Relaxed structures from a DFT study of these cases:
- an O vacancy with added 2 H near the interface of Al2O3 on Ga-terminated GaAs(001)
- an O vacancy near the interface of Al2O3 on Ga-terminated GaAs(001)

They can include metastable forms and reference structures, such as a clean host or a free molecule. Learned potentials proposed many of the starting structures, and made any amorphous part.

A periodic cell (Al56As48Ga56H4O94, charge +1, net moment 1 μB), relaxed in r2SCAN:
258
Lattice="11.3358 0 0 0 11.3358 0 -0.0466 0.1965 31.2178" pbc="T T T"
Ga 8.641 8.701 0.189
Ga 8.152 2.737 0.279
O 1.773 4.116 0.261
Ga 2.559 8.809 0.252
Ga 0.109 11.236 0.344
Ga 5.773 5.476 0.368
Ga 5.256 0.459 0.509
Ga 2.86 2.901 1.008
As 9.816 4.262 1.391
As 1.266 7.12 1.482
As 7.062 7.231 1.5
As 4.107 10.023 1.709
As 9.896 10.022 1.768
As 1.343 1.307 1.916
As 6.977 1.417 1.879
As 4.378 4.401 2.004
Ga 8.461 5.692 2.928
Ga 11.217 2.918 3.001
Ga 5.608 8.561 3.011
Ga 2.691 5.801 3.057
Ga 11.303 8.484 3.065
Ga 8.45 11.332 3.216
Ga 2.788 11.304 3.298
Ga 5.718 2.904 3.351
As 9.868 7.054 4.448
As 9.865 1.495 4.516
As 1.34 4.28 4.453
As 4.181 7.165 4.469
As 7.012 9.89 4.536
As 4.225 1.435 4.617
As 7.159 4.364 4.579
As 1.345 9.861 4.584
Ga 2.758 2.867 5.929
Ga 5.607 5.724 5.894
Ga 11.279 5.664 5.906
Ga 8.46 8.455 5.904
Ga 11.279 11.354 5.914
Ga 8.497 2.874 5.982
Ga 2.805 8.503 5.977
Ga 5.641 11.33 5.988
As 1.379 1.403 7.342
As 4.219 4.267 7.313
As 1.383 7.053 7.338
As 9.884 9.893 7.308
As 7.077 1.425 7.36
As 9.914 4.251 7.388
As 7.04 7.073 7.353
As 4.225 9.907 7.385
Ga 5.625 2.83 8.745
Ga 2.81 5.652 8.748
Ga 11.306 8.476 8.74
Ga 8.501 11.313 8.736
Ga 11.314 2.8 8.773
Ga 8.446 5.634 8.771
Ga 5.651 8.489 8.782
Ga 2.794 11.312 8.773
As 1.414 4.214 10.148
As 4.245 1.375 10.16
As 9.92 1.352 10.183
As 7.038 4.212 10.204
As 9.895 7.039 10.156
As 4.219 7.064 10.176
As 1.389 9.862 10.19
As 7.115 9.892 10.156
Ga 2.804 2.776 11.54
Ga 8.47 2.744 11.575
Ga 11.314 5.601 11.55
Ga 5.614 5.654 11.602
Ga 2.807 8.444 11.626
Ga 8.513 8.46 11.575
Ga -0.01 11.265 11.621
Ga 5.702 11.292 11.552
As 1.445 1.346 12.988
As 7.095 1.318 13.033
As 9.934 4.142 12.952
As 4.174 4.194 12.958
As 1.361 6.982 13.028
As 7.069 7.091 12.991
As 4.304 9.876 12.966
As 9.941 9.8 13.062
Ga 5.603 2.785 14.323
Ga 8.548 5.641 14.261
Ga -0.023 2.687 14.399
Ga 2.658 5.446 14.425
Ga 3.026 11.399 14.363
Ga 0.071 8.432 14.518
Ga 5.641 8.475 14.462
Ga 8.465 11.146 14.453
As 7.111 4.236 15.595
As 4.214 6.839 15.677
As 1.75 9.848 15.737
As 9.965 1.156 15.823
As 4.192 1.601 15.893
As 9.843 6.951 15.887
As 1.271 4.025 15.958
As 7.035 9.867 16.051
Ga 8.46 2.726 16.869
Ga 5.724 5.567 17.073
Ga 0.316 11.193 17.1
Ga 5.823 0.403 17.178
Ga 10.85 5.146 17.203
Ga 3.112 8.304 17.183
Ga 8.087 7.958 17.258
Ga 2.404 2.605 17.75
O 7.126 1.809 17.921
O 9.509 3.9 17.922
O 6.621 7.015 17.966
H 1.697 7.795 17.976
H 4.992 4.581 18.091
O 1.141 1.102 18.293
O 0.056 9.981 18.529
O 4.352 8.503 18.568
O 4.723 11.299 18.653
H 9.847 8.837 18.752
O 9.154 8.15 18.894
O 2.654 4.105 19.023
O 11.265 5.318 19.016
Al 1.126 8.702 19.346
Al 5.785 7.645 19.514
Al 7.351 2.332 19.606
Al 10.071 3.959 19.637
O 2.273 10.014 19.673
Al 1.039 11.352 19.709
Al 4.092 9.821 19.783
O 6.479 3.833 20.029
Al 4.203 4.237 20.001
Al 5.033 0.918 20.06
O 9.052 2.404 20.073
Al 1.307 4.827 20.104
O 4.783 6.099 20.158
O 0.285 3.239 20.345
O 1.777 7.074 20.307
O 6.089 9.403 20.304
O 6.743 0.835 20.359
O 7.27 6.942 20.445
Al 8.785 7.777 20.645
O 4.237 2.399 20.674
O 11.258 8.669 20.711
O 10.767 11.378 20.682
O 9.043 4.937 20.815
Al 7.242 5.221 20.828
O 1.768 0.976 21.109
Al 3.393 6.812 21.072
O 3.969 8.492 21.127
Al 9.651 1.276 21.248
O 8.662 9.434 21.209
Al 7.237 10.562 21.182
O 4.235 11.139 21.179
O 2.9 4.9 21.276
Al 0.432 7.158 21.545
Al 10.329 9.924 21.599
Al 0.84 2.332 21.708
O 0.301 5.377 21.659
Al 3.331 1.294 21.857
O 8.477 0.393 22.143
O 9.814 7.153 22.074
Al 4.973 9.333 22.336
Al 9.949 5.288 22.394
O 6.702 5.256 22.52
O 10.666 1.958 22.551
O 2.112 2.875 22.835
O 6.412 10.397 22.827
O 3.471 6.69 22.942
O 6.012 7.936 23.046
Al 2.874 4.631 23.056
O 0.952 7.73 23.136
O 6.604 2.176 23.257
O 8.955 3.904 23.28
Al 5.335 6.256 23.337
O 10.718 9.843 23.312
O 3.927 0.927 23.475
Al 7.169 3.85 23.516
O 4.539 4.487 23.6
O 3.651 9.478 23.611
Al 7.617 0.41 23.727
Al 10.553 7.634 23.911
Al 2.556 8.01 23.889
Al 9.786 2.515 23.989
O 10.576 5.839 24.035
Al 7.126 8.899 24.103
O 1.441 0.775 24.294
Al 5.292 1.662 24.296
O 8.227 10.244 24.526
Al 0.331 10.753 24.491
Al 3.019 10.977 24.481
Al 1.506 2.661 24.647
O 1.956 4.544 24.601
O 8.739 7.862 24.684
O 8.719 1.44 24.815
O 11.109 3.134 24.941
O 1.707 9.747 25.038
O 5.252 6.356 25.085
O 6.389 0.541 25.199
O 6.759 4.274 25.155
Al 4.949 4.523 25.401
Al 10.832 4.843 25.43
O 4.624 2.715 25.508
O 2.27 7.254 25.547
Al 9.429 9.455 25.537
O 10.955 8.229 25.609
O 6.088 9.011 25.621
O 10.566 10.836 25.85
O 3.951 11.464 25.941
Al 2.196 5.529 26.094
O 9.343 5.179 26.337
Al 1.264 8.537 26.289
Al 7.766 1.188 26.419
O 1.991 2.373 26.396
Al 5.82 7.39 26.356
Al 5.615 10.577 26.383
Al 8.92 7.142 26.54
Al 3.671 1.799 26.625
Al 7.558 4.613 26.723
O 3.723 4.914 26.653
O 0.567 5.279 26.775
O 7.296 6.549 26.818
O 7.893 2.823 27.023
O 8.816 8.95 27.111
O 6.669 0.186 27.6
O 4.595 7.275 27.605
Al 10.518 11.143 27.583
O 9.051 0.732 27.796
Al 0.834 2.343 27.808
O 6.012 4.561 27.801
O 2.057 9.069 27.786
O 4.782 9.883 27.84
O 0.683 0.597 28.043
O 10.638 3.195 27.995
O 9.906 6.957 28.019
Al 10.359 5.21 28.131
O 4.319 1.71 28.235
Al 4.47 5.58 28.282
Al 8.976 2.683 28.428
Al 3.715 8.572 28.404
O 10.977 9.731 28.505
O 8.583 4.543 28.747
Al 9.619 8.589 28.796
Al 4.775 11.338 28.798
Al 1.395 10.387 28.952
O 1.844 2.881 29.141
O 2.937 5.472 29.053
Al 7.659 11.475 29.227
Al 6.902 4.854 29.31
O 2.985 11.328 29.321
Al 3.111 1.754 29.566
O 0.056 5.356 29.611
O 8.404 9.863 29.726
Al 1.687 4.622 29.81
O 5.613 6.003 29.767
O 8.251 1.865 29.871
O 3.516 8.512 30.08
O 5.982 11.458 30.08
H 10.743 0.931 30.421
O 9.767 7.746 30.487
O 1.148 10.124 30.72
O 6.884 4.212 30.94
O 3.945 1.98 31.073
Ga 10.828 6.276 31.171

A periodic cell (Al56As48Ga56H4O94, charge +1, net moment 1 μB), relaxed in r2SCAN:
258
Lattice="11.3358 0 0 0 11.3358 0 -0.0466 0.1965 31.2178" pbc="T T T"
Ga 8.651 8.705 0.186
Ga 8.157 2.747 0.28
O 1.77 4.124 0.267
Ga 2.564 8.819 0.251
Ga 0.115 11.247 0.334
Ga 5.781 5.491 0.355
Ga 5.263 0.47 0.51
Ga 2.864 2.909 1.003
As 9.817 4.279 1.393
As 1.265 7.138 1.486
As 7.063 7.249 1.496
As 4.106 10.04 1.711
As 9.896 10.041 1.762
As 1.34 1.323 1.913
As 6.974 1.439 1.886
As 4.377 4.421 1.991
Ga 8.459 5.715 2.924
Ga 11.219 2.939 2.998
Ga 5.608 8.58 3.008
Ga 2.692 5.818 3.051
Ga 11.299 8.507 3.063
Ga 8.45 11.353 3.213
Ga 5.71 2.932 3.349
Ga 2.783 11.326 3.296
As 9.857 7.085 4.448
As 9.86 1.523 4.514
As 1.336 4.306 4.453
As 4.175 7.19 4.467
As 7.006 9.916 4.535
As 4.211 1.466 4.618
As 7.15 4.396 4.577
As 1.335 9.889 4.584
Ga 11.27 0.049 5.914
Ga 2.744 2.898 5.938
Ga 11.273 5.696 5.899
Ga 5.601 5.756 5.894
Ga 8.45 8.486 5.908
Ga 8.488 2.906 5.974
Ga 2.796 8.532 5.97
Ga 5.631 11.362 5.981
As 4.207 4.307 7.317
As 1.368 7.092 7.334
As 9.87 9.933 7.312
As 1.357 1.438 7.354
As 7.06 1.464 7.352
As 9.901 4.29 7.38
As 7.024 7.11 7.362
As 4.208 9.943 7.378
Ga 5.612 2.869 8.741
Ga 2.794 5.698 8.745
Ga 11.294 8.518 8.739
Ga 8.479 11.356 8.732
Ga 11.282 2.841 8.778
Ga 8.443 5.675 8.768
Ga 5.627 8.532 8.783
Ga 2.781 11.346 8.773
As 1.393 4.258 10.137
As 4.23 1.416 10.157
As 9.872 1.404 10.196
As 7.032 4.251 10.197
As 4.189 7.119 10.186
As 9.881 7.091 10.159
As 1.371 9.907 10.196
As 7.086 9.945 10.153
Ga 2.779 2.818 11.521
Ga 11.309 5.654 11.541
Ga 8.424 2.789 11.612
Ga 5.617 5.709 11.575
Ga 8.488 8.522 11.565
Ga 5.683 11.345 11.562
Ga 11.296 11.32 11.61
Ga 2.78 8.499 11.651
As 4.174 4.238 12.908
As 9.92 4.198 12.94
As 1.401 1.417 12.978
As 1.335 7.027 13.043
As 7.049 7.15 12.972
As 9.903 9.878 13.049
As 4.281 9.951 12.987
As 7.032 1.367 13.097
Ga 8.537 5.698 14.235
Ga 2.93 0.107 14.359
Ga 11.28 2.768 14.407
Ga 5.532 2.874 14.368
Ga 2.714 5.499 14.38
Ga -0.023 8.471 14.503
Ga 5.637 8.53 14.458
Ga 8.467 11.213 14.499
As 7.086 4.309 15.559
As 4.227 6.894 15.666
As 1.701 9.855 15.696
As 9.976 1.255 15.877
As 4.125 1.6 15.942
As 1.303 4.136 15.904
As 9.819 6.982 15.879
As 7.029 9.895 16.058
Ga 8.336 2.756 16.849
Ga 5.73 5.62 17.076
Ga 0.38 11.259 17.093
Ga 5.813 0.399 17.194
Ga 3.14 8.374 17.169
Ga 0.197 5.839 17.293
Ga 8.079 7.968 17.273
Ga 2.378 2.65 17.568
O 7.019 1.75 17.849
H 4.973 4.587 18.004
O 6.633 7.027 17.991
H 1.739 7.867 17.958
O 1.34 1.157 18.252
O 8.737 3.646 18.406
O 4.419 8.56 18.507
O 0.196 10.107 18.564
O 4.735 11.365 18.683
H 9.864 8.751 18.791
O 11.285 4.956 18.934
O 9.183 8.06 18.902
O 2.745 3.833 19.008
Al 1.235 8.747 19.369
Al 7.542 2.474 19.455
Al 5.788 7.687 19.554
Al 9.986 3.863 19.686
Al 4.212 9.858 19.742
O 2.386 10.04 19.725
Al 1.141 11.38 19.704
O 6.394 3.825 20.027
Al 4.338 4.141 20.011
Al 5.23 0.922 20.088
Al 1.317 4.554 20.124
O 4.798 6.025 20.106
O 6.219 9.462 20.178
O 6.93 0.862 20.298
O 1.855 7.155 20.286
O 9.079 2.39 20.37
O 0.276 3.091 20.469
O 7.244 6.949 20.484
O 4.327 2.331 20.708
Al 8.783 7.74 20.664
O -0.028 8.661 20.67
O 10.863 11.381 20.739
O 9.035 4.977 20.83
Al 7.219 5.212 20.809
Al 3.439 6.768 21.013
O 4.203 8.406 21.026
O 1.869 0.923 21.145
Al 7.326 10.572 21.15
O 2.897 4.829 21.212
O 8.729 9.416 21.169
O 4.402 11.089 21.191
Al 9.711 1.208 21.389
Al 0.49 7.142 21.496
O 0.32 5.367 21.575
Al 10.388 9.889 21.587
Al 3.454 1.196 21.823
Al 0.877 2.191 21.822
O 9.857 7.157 22.068
O 8.536 0.296 22.217
Al 5.024 9.318 22.336
Al 9.98 5.284 22.379
O 6.714 5.22 22.516
O 10.733 1.82 22.715
O 6.473 10.347 22.816
O 2.106 2.879 22.886
O 3.491 6.668 22.879
Al 2.868 4.605 23.028
O 0.988 7.701 23.102
O 6.041 7.909 23.06
O 6.638 2.144 23.259
O 9.005 3.874 23.288
Al 5.354 6.229 23.321
O 10.747 9.79 23.316
O 3.967 0.889 23.471
Al 7.213 3.819 23.502
O 3.653 9.454 23.547
O 4.534 4.47 23.577
Al 7.643 0.376 23.757
Al 10.589 7.638 23.88
Al 2.58 7.977 23.857
O 10.615 5.832 24.014
Al 9.813 2.502 24.06
Al 7.156 8.882 24.107
O 1.479 0.76 24.309
Al 5.318 1.646 24.293
Al 0.353 10.743 24.481
Al 3.038 10.956 24.47
O 1.968 4.563 24.602
O 8.239 10.227 24.578
Al 1.526 2.669 24.67
O 8.766 7.846 24.681
O 8.724 1.429 24.855
O 11.133 3.139 25
O 1.734 9.729 25.015
O 6.766 4.249 25.139
O 5.248 6.333 25.069
O 6.397 0.522 25.209
Al 4.949 4.502 25.374
Al 10.862 4.861 25.429
O 4.626 2.696 25.493
O 2.308 7.249 25.527
Al 9.464 9.431 25.542
O 10.987 8.211 25.599
O 6.089 8.994 25.615
O 10.596 10.821 25.849
O 3.963 11.436 25.941
Al 2.221 5.53 26.092
O 9.36 5.175 26.329
Al 5.819 7.371 26.338
Al 1.295 8.526 26.27
Al 7.773 1.179 26.438
O 2.013 2.37 26.41
Al 5.63 10.558 26.386
Al 8.931 7.126 26.534
Al 3.687 1.775 26.62
Al 7.563 4.602 26.705
O 3.743 4.898 26.651
O 0.59 5.298 26.782
O 7.302 6.535 26.795
O 7.906 2.819 27.036
O 8.837 8.934 27.112
O 6.674 0.18 27.613
O 4.6 7.263 27.595
Al 10.532 11.136 27.581
O 9.063 0.722 27.808
Al 0.849 2.339 27.813
O 6.036 4.554 27.806
O 2.073 9.063 27.775
O 4.804 9.869 27.85
O 0.696 0.592 28.044
O 10.657 3.195 28.006
O 9.911 6.946 28.022
Al 10.378 5.206 28.134
O 4.338 1.703 28.23
Al 4.493 5.567 28.276
Al 8.992 2.687 28.438
Al 3.729 8.562 28.403
O 10.991 9.727 28.509
O 8.611 4.541 28.762
Al 9.635 8.581 28.792
Al 4.802 11.333 28.795
Al 1.412 10.383 28.945
O 2.972 5.451 29.066
O 1.856 2.874 29.15
Al 7.676 11.475 29.234
Al 6.929 4.863 29.308
O 3.006 11.322 29.316
Al 3.129 1.749 29.559
O 0.078 5.364 29.612
O 8.415 9.861 29.727
Al 1.704 4.618 29.812
O 5.643 6.021 29.755
O 8.265 1.867 29.88
O 3.512 8.503 30.079
O 5.997 11.46 30.09
H 10.749 0.942 30.413
O 9.779 7.746 30.489
O 1.159 10.137 30.718
O 6.892 4.222 30.939
O 3.951 1.985 31.072
Ga 10.842 6.278 31.169

A periodic cell (Al56As48Ga56H4O94, charge +1, net moment 1 μB), relaxed in r2SCAN:
258
Lattice="11.3358 0 0 0 11.3358 0 -0.0466 0.1965 31.2178" pbc="T T T"
Ga 8.657 8.706 0.181
Ga 2.557 8.823 0.248
Ga 8.16 2.743 0.271
O 1.739 4.099 0.278
Ga 0.119 11.255 0.329
Ga 5.789 5.497 0.35
Ga 5.266 0.472 0.507
Ga 2.866 2.907 1.003
As 9.82 4.282 1.39
As 1.266 7.141 1.483
As 7.071 7.255 1.494
As 4.108 10.043 1.707
As 9.901 10.049 1.756
As 1.347 1.321 1.917
As 6.977 1.445 1.882
As 4.379 4.428 1.98
Ga 8.47 5.724 2.921
Ga 11.231 2.949 2.99
Ga 2.702 5.83 3.045
Ga 5.618 8.591 3.003
Ga 11.307 8.519 3.058
Ga 8.46 0.029 3.208
Ga 5.718 2.947 3.34
Ga 2.796 11.332 3.298
As 1.348 4.32 4.448
As 9.869 7.099 4.446
As 9.871 1.538 4.509
As 4.186 7.202 4.462
As 7.018 9.93 4.532
As 4.224 1.48 4.614
As 7.159 4.409 4.572
As 1.346 9.899 4.584
Ga 11.286 0.07 5.908
Ga 2.762 2.919 5.933
Ga 11.291 5.715 5.893
Ga 5.616 5.776 5.89
Ga 8.467 8.506 5.904
Ga 5.649 0.046 5.977
Ga 8.505 2.925 5.969
Ga 2.813 8.548 5.968
As 1.373 1.462 7.349
As 7.08 1.486 7.35
As 4.226 4.329 7.316
As 1.388 7.11 7.334
As 9.888 9.957 7.31
As 9.919 4.313 7.374
As 7.042 7.132 7.357
As 4.228 9.964 7.375
Ga 5.638 2.896 8.738
Ga 2.821 5.724 8.746
Ga 11.318 8.544 8.731
Ga 8.503 11.386 8.731
Ga 11.305 2.872 8.772
Ga 8.464 5.701 8.762
Ga 5.654 8.56 8.779
Ga 2.804 11.376 8.763
As 1.417 4.287 10.136
As 9.897 7.127 10.149
As 4.254 1.445 10.15
As 9.896 1.44 10.194
As 7.062 4.277 10.197
As 4.222 7.147 10.186
As 1.399 9.936 10.187
As 7.11 9.977 10.154
Ga 2.809 2.848 11.517
Ga -0.009 5.694 11.524
Ga 8.457 2.824 11.621
Ga 5.65 5.736 11.576
Ga 2.822 8.544 11.643
Ga 8.514 8.558 11.568
Ga -0.014 11.348 11.595
Ga 5.71 11.383 11.56
As 9.954 4.248 12.938
As 4.205 4.268 12.906
As 1.443 1.424 12.963
As 1.357 7.083 13.014
As 7.073 7.188 12.98
As 9.927 9.925 13.049
As 4.325 9.988 13
As 7.054 1.401 13.102
Ga 8.572 5.752 14.241
Ga 2.744 5.575 14.338
Ga 2.989 0.153 14.374
Ga 0.007 2.804 14.363
Ga 5.563 2.912 14.38
Ga 0.041 8.542 14.489
Ga 5.684 8.578 14.486
Ga 8.485 11.248 14.51
As 7.109 4.366 15.558
As 4.229 6.95 15.661
As 1.72 9.934 15.725
As 9.965 1.364 15.827
As 1.383 4.154 15.851
As 9.89 7.039 15.864
As 4.173 1.643 15.973
As 7.092 9.912 16.114
Ga 8.346 2.838 16.895
Ga 10.802 5.04 17.026
Ga 0.352 11.427 17.012
Ga 5.721 5.654 17.058
Ga 5.828 0.401 17.24
Ga 3.089 8.386 17.168
Ga 8.142 7.927 17.318
Ga 2.414 2.731 17.576
O 7.037 1.758 17.876
H 4.987 4.626 17.981
O 6.603 7.083 17.983
H 1.588 7.903 17.997
O 1.331 1.272 18.204
O 8.658 3.689 18.498
O 4.317 8.531 18.548
O 0.044 10.334 18.482
H 9.872 6.84 18.742
O 4.718 11.308 18.696
O 11.104 5.125 18.9
O 2.741 3.94 18.986
O 9.296 7.597 18.956
Al 0.962 8.966 19.151
Al 7.492 2.462 19.504
Al 5.723 7.642 19.547
O 2.245 10.094 19.604
Al 1.073 0.173 19.656
Al 9.939 3.908 19.759
Al 4.038 9.827 19.779
Al 5.16 0.863 20.122
O 6.324 3.811 20.066
Al 4.291 4.113 20.068
Al 1.286 4.802 20.065
O 4.773 6.044 20.118
O 1.775 6.72 20.248
O 6.871 0.81 20.319
O 9.035 2.398 20.425
O 0.266 3.207 20.353
O 6.041 9.382 20.364
O 7.159 6.947 20.512
O 0.032 8.633 20.62
O 4.285 2.302 20.701
Al 8.745 7.639 20.682
O 10.836 11.367 20.738
Al 7.135 5.212 20.834
O 8.959 5.021 20.881
Al 3.382 6.701 21.038
O 8.708 9.377 20.995
O 1.8 1.027 21.078
O 3.91 8.42 21.077
Al 7.297 10.528 21.167
O 4.259 11.078 21.2
O 2.955 4.739 21.275
Al 9.689 1.181 21.397
Al 0.481 7.098 21.465
Al 10.363 9.84 21.515
O 0.221 5.324 21.623
Al 0.845 2.341 21.739
Al 3.359 1.241 21.849
O 9.844 7.189 22.082
O 8.533 0.228 22.213
Al 4.991 9.291 22.257
Al 9.922 5.296 22.433
O 6.675 5.213 22.544
O 10.721 1.897 22.656
O 6.446 10.334 22.82
O 2.109 2.839 22.882
O 3.481 6.611 22.913
O 5.995 7.893 23.047
Al 2.895 4.565 23.065
O 0.998 7.683 23.059
O 6.628 2.13 23.259
O 8.972 3.889 23.319
O 10.72 9.741 23.265
Al 5.326 6.215 23.354
O 3.941 0.895 23.477
Al 7.18 3.811 23.523
O 4.545 4.425 23.637
O 3.667 9.44 23.562
Al 7.621 0.356 23.75
Al 2.582 7.97 23.84
Al 10.593 7.659 23.859
Al 9.797 2.504 24.044
O 10.591 5.854 24.038
Al 7.102 8.874 24.106
O 1.45 0.724 24.294
Al 5.302 1.641 24.295
Al 0.33 10.698 24.446
Al 3.032 10.93 24.46
O 1.949 4.525 24.604
O 8.21 10.208 24.573
Al 1.5 2.621 24.659
O 8.736 7.833 24.689
O 8.718 1.411 24.832
O 11.117 3.125 24.993
O 1.717 9.698 24.988
O 5.248 6.315 25.1
O 6.383 0.51 25.206
O 6.768 4.235 25.165
Al 4.958 4.48 25.427
Al 10.858 4.851 25.426
O 4.641 2.671 25.531
O 2.291 7.228 25.512
Al 9.43 9.412 25.538
O 10.974 8.211 25.583
O 6.071 8.977 25.628
O 10.576 10.8 25.82
O 3.945 11.411 25.941
Al 2.21 5.511 26.077
O 9.358 5.16 26.334
Al 1.286 8.509 26.256
Al 7.765 1.163 26.426
O 2 2.339 26.4
Al 5.818 7.358 26.362
Al 5.614 10.547 26.386
Al 8.924 7.109 26.528
Al 3.673 1.746 26.622
Al 7.571 4.587 26.723
O 3.719 4.885 26.672
O 0.585 5.283 26.783
O 7.3 6.52 26.825
O 7.903 2.799 27.032
O 8.826 8.922 27.116
O 4.585 7.25 27.607
Al 10.526 11.116 27.554
O 6.67 11.501 27.608
O 9.06 0.706 27.796
Al 0.841 2.322 27.806
O 6.019 4.537 27.807
O 2.064 9.053 27.762
O 4.797 9.858 27.856
O 0.686 0.575 28.031
O 10.652 3.183 28.004
O 9.914 6.936 28.014
Al 10.379 5.196 28.124
O 4.326 1.683 28.233
Al 4.481 5.555 28.29
Al 8.991 2.668 28.429
Al 3.715 8.554 28.401
O 10.985 9.714 28.497
O 8.599 4.528 28.746
Al 9.631 8.569 28.785
Al 4.792 11.319 28.802
Al 1.398 10.371 28.936
O 1.844 2.857 29.148
O 2.988 5.42 29.119
Al 7.672 11.463 29.225
Al 6.923 4.857 29.303
O 2.993 11.308 29.322
Al 3.12 1.736 29.561
O 0.074 5.354 29.609
O 8.413 9.854 29.726
Al 1.692 4.596 29.822
O 5.654 6.027 29.753
O 8.266 1.855 29.875
O 3.498 8.497 30.077
O 5.994 11.453 30.09
H 10.761 0.961 30.414
O 9.779 7.741 30.485
O 1.145 10.131 30.713
O 6.895 4.221 30.936
O 3.948 1.981 31.07
Ga 10.842 6.275 31.163
